Crystal & Space group & System & Method & Calculated smallest direct gap [eV] \\
\hline
Zn$_5$SSe$_3$Te & R3m & - & r²SCAN+rVV10 & 0.864 \\
TaCuAg$_2$Te$_4$ & P$\bar{4}$2m & 6 GPa & r²SCANh & 2.004 \\